DFT results

amorphous In-Ga-Zn oxide (In:Ga:Zn = 2:1:3), O atom (bonded to 2 In and 2 Zn at 1.95 to 2.25 Å), defect-free, quenched sample 4; LAK on r²SCAN geometries (remark: such values missed their lab check; a learned potential made the glass); oxygen-17 quadrupolar coupling C_Q: 1.47 MHz